Computed values

PBE0-D3(BJ)/SMD//B3LYP-D4 run on reaction of H2O2 with Ge(OH)(GeH3)(SiH3)2 in water to give H2O and Ge(OH)(GeH3)(SiH3)(OSiH3), undissociated molecules at 1 mol/L in pure water, no explicit solvent (remark: checked against only a few measurements) finished: Gibbs energy of reaction at 25 °C = -420.6 kJ/mol
LC-ωPBE-D3(BJ)/SMD//B3LYP-D4 run on aqueous reaction CH3COOH + In(OH)2(PH2)(H2O) → In(OH)2(OC(O)(CH3))(H2O) + PH3, undissociated molecules at 1 mol/L in pure water, no explicit solvent (remark: checked against only a few measurements) finished: Gibbs energy of reaction at 25 °C = -2.8 kJ/mol
ωB97M-V/C-PCM//B3LYP-D4 run on aqueous reaction H2O + Si(OH)3(OSi(OH)2(OSi(OH)3)) → Si(OH)4 + Si(OH)3(OSi(OH)3), undissociated molecules at 1 mol/L in pure water, no explicit solvent (remark: checked against only a few measurements) finished: Gibbs energy of reaction at 25 °C = 9.0 kJ/mol
ωB97M-V/SMD//B3LYP-D4 run on the aqueous reaction CH3C(O)OOH + SiH(OH)(AsH2)(SiH3) → CH3COOH + Si(OH)2(AsH2)(SiH3), undissociated molecules at 1 mol/L in pure water, no explicit solvent (remark: checked against only a few measurements) finished: Gibbs energy of reaction at 25 °C = -439.5 kJ/mol, electronic energy of reaction = -447.8 kJ/mol
PBE0-D3(BJ)/SMD//B3LYP-D4 run on the aqueous reaction H2O2 + Al(OH)2(OAlF(OH)(H2O))(H2O) → AlF(OH)(OOH)(H2O) + Al(OH)3(H2O), undissociated molecules at 1 mol/L in pure water, no explicit solvent (remark: checked against only a few measurements) finished: Gibbs energy of reaction at 25 °C = 61.0 kJ/mol
LC-ωPBE-D3(BJ)/SMD//B3LYP-D4 run on reaction of HF with GeF3(SnH3) in water to give GeF4 and SnH4, undissociated molecules at 1 mol/L in pure water, no explicit solvent (remark: checked against only a few measurements; the continuum hydrates HF too weakly) finished: Gibbs energy of reaction at 25 °C = 51.1 kJ/mol
r2SCAN-D4/SMD//B3LYP-D4 run on reaction of H2O with SiHF2(OH) in water to give SiF2(OH)2 and H2, undissociated molecules at 1 mol/L in pure water, no explicit solvent (remark: checked against only a few measurements) finished: Gibbs energy of reaction at 25 °C = -93.8 kJ/mol
PBE0-D3(BJ)/SMD//B3LYP-D4 run on reaction of Si(OH)2(CH3)(OSiH3) with HF in water to give CH4 and SiF(OH)2(OSiH3), undissociated molecules at 1 mol/L in pure water, no explicit solvent (remark: checked against only a few measurements; the continuum hydrates HF too weakly) finished: Gibbs energy of reaction at 25 °C = -125.2 kJ/mol
ωB97M-V/SMD//B3LYP-D4 run on reaction of H2O2 with SiH(SiH3)2(OSiH3) in water to give H2O and Si(OH)(SiH3)2(OSiH3), undissociated molecules at 1 mol/L in pure water, no explicit solvent (remark: checked against only a few measurements) finished: Gibbs energy of reaction at 25 °C = -431.1 kJ/mol, electronic energy of reaction = -448.7 kJ/mol
ωB97M-V/SMD//B3LYP-D4 run on HCl + Ti(OH)3(OTi(OH)3) → TiCl(OH)3 + Ti(OH)4 (in water), undissociated molecules at 1 mol/L in pure water, no explicit solvent (remark: checked against only a few measurements) finished: Gibbs energy of reaction at 25 °C = -23.7 kJ/mol, electronic energy of reaction = -12.1 kJ/mol
ωB97M-V/SMD//B3LYP-D4 run on aqueous reaction H2O + [Si(OH)3(OAl(OH)3)]⁻ → Si(OH)4 + [Al(OH)4]⁻, undissociated molecules at 1 mol/L in pure water, no explicit solvent (remark: checked against only a few measurements) finished: Gibbs energy of reaction at 25 °C = 23.9 kJ/mol, electronic energy of reaction = 47.0 kJ/mol
ωB97M-V/SMD//B3LYP-D4 run on reaction of H2O with SiF2(OH)(OSiF3) in water to give SiF3(OH) and SiF2(OH)2, undissociated molecules at 1 mol/L in pure water, no explicit solvent (remark: checked against only a few measurements) finished: Gibbs energy of reaction at 25 °C = -11.0 kJ/mol, electronic energy of reaction = 7.2 kJ/mol